OFR2 run on Ir2Au [I4/mmm, No. 139] finished: volume per atom = 15 Å³ per atom
HSE06+D3(BJ) run on ordered TaMoS3.5Se0.5 [P3m1, No. 156] finished: volume per atom = 18 Å³ per atom
HSE06 run on CuHg2AlSe3S [Cm, No. 8] finished: ΔH_f = -0.6 eV/atom
vdW-DF-cx run on chalcopyrite silver aluminium selenide finished: ΔH_f = -0.6 eV/atom
HSE06 run on ordered K0.5Rb1.5ZnSe2 [Cm, No. 8] finished: ΔH_f = -1.2 eV/atom
r2SCAN run on GeSn2Te2Se [C2, No. 5] finished: volume per atom = 30 Å³ per atom
r2SCAN run on K3F2Cl [P-3m1] finished: lowest optical-branch frequency at the BZ center (negative for an imaginary mode) = 87.63 cm^-1, lattice thermal conductivity (κ_xx + κ_yy + κ_zz)/3 at 300 K = 2.228 W/(m K), phonon thermal conductivity κ_ph in the plane normal to c at 300 K = 2.094 W/(m K), lattice thermal conductivity κ_L along c at 300 K = 2.497 W/(m K), κ_l,avg (300 K, no isotope scattering) = 2.236 W/(m K)
PBEsol run on ScCuSe2 [Pnma, No. 62] (remark: without LO-TO splitting) finished: highest Γ-point phonon frequency = 287 cm^-1
LDA run on LuGe2TaO8 [I-4, No. 82], at the lattice parameters of ScGe2TaO8 finished: theoretical direct gap E_g,dir = 3.492 eV
PBEsol run on ordered Sn0.5Si0.25Ge0.25 [Imm2, No. 44] finished: G_VRH = 33.44 GPa, Hill-averaged Young's modulus = 83.73 GPa, ω_max(Γ) of the simulation cell = 356.4 cm^-1, mixing energy relative to SnGe and SnSi in the P-6m2 structure = 3.299 meV/atom, Poisson's ratio (Hill) = 0.252, estimated Vickers hardness (empirical correlation) = 5.049 GPa
HSE06 run on MoN2 (molybdenum dinitride) [P-6m2, No. 187], under biaxial strain of +2.25% in the (0001) plane, other dimensions fixed finished: theoretical band gap = 1.2 eV
PBEsol run on MoCuNi2 [I4/mmm, No. 139] finished: elastic stiffness constant C13 = 217.1 GPa, elastic stiffness constant C33 = 298.7 GPa, elastic stiffness constant C44 = 131.9 GPa, directionally averaged bare plasma frequency = 3.506 eV, ħω_p,ab = 3.685 eV, ⟨ρλ⟩ (orientational average) = 9.360 10⁻¹⁶ Ω m²
MS-B86bl run on ordered Ge0.1Si0.9 [Imm2, No. 44] finished: electron band mass = 0.28 mₑ
SevenNet-0 (machine-learned potential) run on K2ThSnS4 [P2/m, No. 10] finished: ΔH_f = -1.4 eV/atom
r2SCAN run on TaPt2Cu [I4/mmm] finished: resistivity–mean free path product in the basal plane = 34.31 10⁻¹⁶ Ω m², ρλ figure of merit for c-axis transport = 21.64 10⁻¹⁶ Ω m²
PET-OMat-S (machine-learned potential) run on ErSc3In2N6 [P3m1, No. 156] finished: lowest optical-branch frequency at the BZ center (negative for an imaginary mode) = 64.19 cm^-1